Computed values

| formula | space group | system | functional | average distance from each atom to its closest neighbor [angstrom] | mean distance d_avg of the 6 nearest atoms from the Cr site [angstrom] |
|---|---|---|---|---|---|
| CrCdInF6 | P312, no. 149 | in the MoCdInF6 lattice | r²SCAN | 2.072 | 1.936 |